First-principles data

RPBE on rescaled rev-vdW-DF2 geometries predicts that an interstitial H atom just below the stepped (211) surface of rhodium (1.4 H atoms/nm², lowest-energy site 2.15–4.3 Å below the surface) (remark: the same calculation in rev-vdW-DF2 missed its lab check on pure metals) has an energy relative to the adsorbed state H* of 0.85 eV.